First-principles data

When Sc on In's site in ZnInGaO4 (R3m) (ordered model, neutral, 1e20 defects/cm³) is calculated with PBEsol (partly with r2SCAN force constants) + T-matrix and Boltzmann transport (remark: the same calculation in r2SCAN missed its lab check; the real, disordered material conducts heat much less well), the mean inverse phonon lifetime at 0.5 THz from the defect mass difference alone is 0.0060 ns⁻¹, the mean inverse phonon lifetime at 1 THz from the defect mass difference alone is 0.090 ns⁻¹, the mean inverse phonon lifetime at 1.5 THz from the defect mass difference alone is 0.48 ns⁻¹, the mean inverse phonon lifetime at 2 THz from the defect mass difference alone is 1.0 ns⁻¹, the mean inverse phonon lifetime at 3 THz from the defect mass difference alone is 10 ns⁻¹ and the mean inverse phonon lifetime at 4 THz from the defect mass difference alone is 20 ns⁻¹. We ran rev-vdW-DF2 on HCHO* decomposition to CH2* + O* over Ru(0001) in the presence of coadsorbed ethylcyclopentadienyl (EtCp) at 1.9 nm⁻² (A = 1.59 nm²) (remark: this method missed its lab check on clean surfaces' barriers; the clean surface's cell may differ in width) and found that its change in transition-state energy from the clean surface, with both energies relative to the gas is 0.16 eV. When gaseous La(iPr-fmd)2 (name: bis(N,N'-diisopropylformamidinato)lanthanum) is calculated with ωB97X-D3(BJ), the net atomic charge of lanthanum in the Hirshfeld scheme is 0.44 e, the Hirshfeld charge on each N,N'-diisopropylformamidinato ligand is -0.22 e, the Hirshfeld spin density on La is 0.91 and the Hirshfeld spin population on each N,N'-diisopropylformamidinato ligand is 0.04. When Al-terminated Al3Ti(110) with one Ti atom 1.3 Å below the surface replaced by Hf is calculated with r2SCAN+rVV10 on rescaled rev-vdW-DF2 geometries (remark: the same calculation in rev-vdW-DF2 missed its lab check on pure metals), the energy to replace one titanium atom with hafnium using the elemental solids as reservoirs is 0.13 eV. We ran PBE0-D3(BJ) on r2SCAN+rVV10 geometries on one H2O molecule in hydrogenated amorphous silicon carbon nitride (SiCN:H) with 21 at.% H (model composition Si46N32C26H28) (remark: not checked against measurements; the glass is a bond-switching model; for the intact gas, which may also react with the glass; may be too low, as a cell with no path isn't counted; in some cells a lower path may be missing) and found that its overall permeation barrier along the optimal minimum-energy path (MEP) through the glass, referenced to the isolated gas species (4-cell median) is 0.88 eV and its overall diffusion barrier along the optimal minimum-energy path (MEP) through the glass, referenced to the lowest-energy site (4-cell median) is 1.56 eV. When an Mo atom inserted into amorphous TaN (inserted into the largest voids, then relaxed, average over sites) is calculated with r2SCAN meta-GGA (remark: not checked against measurements; a learned potential made the glass; the glass settled further at some sites), the insertion energy relative to bulk Mo is 0.95 eV. When an In atom (bonded to 5 O at 2.09 to 2.24 Å) in a-In–Ga–Zn–O with cation ratio In:Ga:Zn = 2:2:1 (quenched structure 4, no defects) is calculated with LAK on r2SCAN geometries (remark: such values missed their lab check, which had only other elements; a learned potential made the glass), the ¹¹⁵In quadrupole coupling C_Q (eQV_zz/h) is 246 MHz. We ran r2SCAN meta-GGA on B19 MoIr (Pmma) (remark: not checked against measurements; the phonons aren't converged) and found that its total EPC strength λ is 0.539, its a-axis transport EPC constant is 0.560, its λ_tr along the b axis is 0.588, its λ_tr along the c axis is 0.444 and its ω_ln (log-averaged phonon frequency) is 19.8 meV. We ran optB88-vdW//rev-vdW-DF2 on Co2Si (Pnma) (remark: a lower electronic state may exist; only collinear orders in a small cell were searched) and found that its net magnetic moment per f.u. is 0.50 μB and its maximum local moment m_max is 0.34 μB. We ran r2SCAN meta-GGA on wurtzite AlN containing 16.7 at.% gadolinium relative to total cations (ε = +1% (biaxial), (0001) film, Al40Gd8N48 SQS supercell, collective wurtzite-to-wurtzite inversion via the layered-hexagonal geometry) (remark: not checked against measurements) and found that its barrier height for polarization switching is 371.2 meV per formula unit and its ΔE between final and initial polarization states, E_final − E_initial, with dopants kept on their original sites is 5.9 meV per formula unit. We ran TASK on r2SCAN geometries on InAs (F-43m) with Y on 6.25% of the In sites (1.1×10²¹ cm⁻³) (periodic array of neutral dopants, at the undoped r2SCAN+rVV10 lattice, no spin-orbit coupling) (remark: not checked against measurements) and found that its average energy of the resonant Y d level in the conduction band (VBM = 0) is 3.03 eV, its E_bottom(Y d level in CB) − E_V is 2.56 eV, its upper limit of the conduction-band Y d level above the valence band maximum (VBM) is 4.03 eV, its proportion of states occupied in the conduction-band Y d level is 0.0 % and its percentage yttrium character of the resonant Y d level in the conduction band is 34 %. When substitutional Zn at a lattice site 4.0 Å below the ferromagnetic Co(0001) surface is calculated with rev-vdW-DF2, the Δz of Zn from the topmost clean-surface atoms (positive outward) is -3.93 angstrom, the Zn offset from the lattice site is 0.03 angstrom, the shortest Zn–Co distance is 2.50 angstrom, the q_Bader(Zn) is 0.13 e, the change in the slab's magnetic moment is -2.5 μB and the maximum host-atom displacement is 0.06 angstrom. We ran PBEsol on r2SCAN+rVV10 geometries on a shorted capacitor of wurtzite AlN (0001) between Ti-ended TiN(111) electrodes (12 cation planes thick, rock-salt TiN strained to fit the film, abrupt single-domain model) (remark: not checked against measurements; sensitive to spin) and found that its electric field across the film thickness (negative when opposing the polarisation) is 1.0 MV/cm. We ran r2SCAN+rVV10 on the reaction Ru(tmm)(CO)3 → Ru(tmm)(CO)2* + CO* (Ru(tmm)(CO)3 = tricarbonyl(trimethylenemethane)ruthenium) at a full inhibitor layer of hexafluoroacetylacetone (enol) (bound by Hhfac → C5HO2F6* + ½ H2; 2.8 per nm²) on bare TiN(100) (1.78 nm² cell) (remark: not checked against measurements; from a constrained structure, not a true saddle; its electronic state is in doubt) and found that its ΔE_TS (vs. separated reactants) is 3.22 eV, its transition-state energy relative to the adsorbed state is 3.68 eV and its ΔE‡ shift of the TS level by the inhibitor (inhibited − uninhibited, best site on each) is 3.99 eV. When a Hf-for-Y substitution in C-type Y2O3 (ground-state configuration in each charge state) is calculated with r2SCAN meta-GGA (remark: not checked against measurements), the relaxation volume in charge state +1 with the Fermi level at the valence band maximum is -8.1 Å³, the relaxation volume at charge +1, Fermi level at the bottom of the conduction band is -3.8 Å³, the minimum dE_f/dε over defect orientations for biaxial tensile strain in the (001) plane, q = +1, E_F at the VBM is 70 meV/%, the maximum dE_f/dε over defect orientations for biaxial tensile strain in the (001) plane, q = +1, E_F at the VBM is 79 meV/%, the strain derivative of the defect formation energy for uniaxial stress along [110] (tensile strain positive), charge state +1, E_F at the VBM, minimum over defect orientations is 13 meV/% and the upper limit over orientations of the formation energy vs. tensile strain slope, uniaxial stress along [110], charge +1, Fermi energy at the valence band edge is 43 meV/%. We ran HSE06 hybrid DFT on a Cu-for-Zr substitution in ordered Hf0.5Zr0.5O2 (P2_1) (alloy with ordered site occupancies) and found that its closest copper–oxygen distance, charge state +3 is 1.80 angstrom, its Δr(Cu) from the lattice site, q = +3 is 0.84 angstrom, its closest copper–oxygen distance, charge state +1 is 1.90 angstrom, its Δr(Cu) from the lattice site, q = +1 is 0.46 angstrom, its closest copper–oxygen distance, charge state -1 is 1.94 angstrom and its Δr(Cu) from the lattice site, q = -1 is 0.32 angstrom.